When a vacant C site (Va_C) in 4H-silicon carbide (4H polytype, charge +1, spin 1/2, on the quasi-cubic site of C, about Cs symmetry, nucleus: Si with 4 C at 1.88 to 1.90 Å, 3.03 Å from the atom with the most spin, mean of 2 alike) is calculated with DD-PBE0 on HSE06 geometries, the Voronoi spin population of the atom is 0.011 electrons.
We ran r²SCAN on r²SCAN+rVV10 geometries on an N atom (bonded to 3 C and Al) of intact adsorbed AlH3(NEtMe2) on α-cristobalite SiO2 (101) with silanol number αOH = 4.9 nm⁻² (single silanols) (coverage 0.61 per nm²) and found that its N Bader charge (ground state) is -1.22 e, its q_Bader(N) with the core hole (hole charge included) is -1.20 e and its adsorbate Bader electron gain in the core-hole state (overstates charge transfer) is 0.07.
We ran r²SCAN-D4/SMD//B3LYP-D4 on the aqueous cleavage of the Ge-Ge bond of Ge(GeH3)(OH)2-GeH3 (a cluster model of germanium) by water (helped by F⁻) (3 further explicit waters, etchant at 1 mol/L, direct path with no adduct) (remark: this method missed its lab check; the change with temperature is unreliable; ωB97M-V's barriers for Ge and SiGe are far above those from measured etch rates) and found that its log10 k (Eyring, per bond, k in s⁻¹, 80 °C, 1 M etchant) is -4.7.
When the gas-phase silylation Rh(C2H4)2(acac) + Si2H6 → Rh(C2H4)2(SiH3) + SiH3OC(CH3)(CHC(CH3)(O)) (acac: acetylacetonate) is calculated with r²SCAN-D4//ωB97X-D3(BJ) (remark: not checked against measurements), the enthalpy change from reactants to products at 298 K is 37.2 kJ/mol.